crystal & system & theory & remark & energy barrier for the surface reaction from the adsorbed initial state [eV] \\
\hline
reaction RhCp(CO)2* → Rh(cyclo[CCHCHCHCH])(CO)2* + H* on Rh(111) precovered with 1.3 (Cp) per nm² & cell cross-section 1.57 nm^2 & r²SCAN+rVV10//rev-vdW-DF2 & the same calculation in rev-vdW-DF2 missed its lab check on clean surfaces' barriers; it may split as it lands; the barrier may be too high, as the path starts above the reactants' lowest state; the slab's lower magnetic state isn't used & 0.55 \\